Formula, Space group, Method, Calculated density [g/cm3], ⟨dNN⟩ [Å], a [Å], Unit-cell edge length c [Å], Mean bond length between the Ge site and its 4 nearest neighbours [Å]
AlGeP, No. 156, r2SCAN, 3.380, 2.379, 3.920, 9.641, 2.423